At the r²SCAN+rVV10 level, a Cl atom (bonded to 3 Ir of the surface) of reacted SiMe3Cl (split into C3H9Si (on Ir) and Cl (on Ir)) on bare Ir(111) slab (θ = 0.98 nm⁻²) (remark: other products may be lower) shows a shortest Cl–Ir_surf bond distance of 2.48 angstrom, a length of the longest bond from chlorine to surface iridium of 2.51 angstrom and a height above the topmost non-hydrogen atom of the adsorbate-free surface of 1.9 angstrom.